First-principles data

We ran hybrid DFT (HSE06) on MoSi₆W₂ in C222, no. 21 (uniaxial strain ε = +1.5% along [100]) and found that its calculated band gap is 0.31 eV.

We ran RPBE on ordered GaSb₀.₅As₀.₅ in P-4m2, no. 115 (in the unit cell of In₂SbAs) and found that its calculated band gap is 0.00 eV. In experiments on unstrained GaSb0.5As0.5 (alloy, F-43m), the band gap is 0.81 eV.

We ran hybrid DFT (HSE06) on ordered W₀.₅Mo₀.₅Te₂ in P-6m2, no. 187 (+1.5% (0001) biaxial strain) and found that its calculated band gap is 1.05 eV.

We ran HSEsol on F₃La₂Lu₂N₃ in Pm, no. 6 and found that its calculated band gap is 2.15 eV.

When F₂HfN₂Zr in P-4m2, no. 115 (uniaxial strain ∥ [110]: +3%, transverse dimensions constant) is calculated with GW (G₀W₀@PBE), the calculated band gap is 4.47 eV.

When Hf₃NSi₄Zr₂ in R3m, no. 160 is calculated with LAK, the calculated band gap is 0.00 eV.

We ran PBE0@PBE on GaHgInSe₄ in Aem2, no. 39 and found that its calculated band gap is 1.78 eV.

When AlIn₂N₃ in I-4m2, no. 119 is calculated with DFT (r2SCAN), the calculated band gap is 0.87 eV.

When IMn₂P in Cm, no. 8 is calculated with PBE+U, the calculated band gap is 1.21 eV.

When wurtzite-derived zinc silicon nitride is calculated with HSE06@PBE, the calculated band gap is 4.66 eV.

When Ca₆GeSr in P4/mmm, no. 123 is calculated with DFT-LDA, the calculated band gap is 0.00 eV.

When Ga3AlAs4 in P3m1 (-0.75% uniaxial strain along [0001]) is calculated with HSEsol, the calculated band gap is 1.37 eV. In experiments on Ga0.75Al0.25As (alloy, F-43m), the band gap is 1.81 eV (film, 300 K, direct, reflectivity).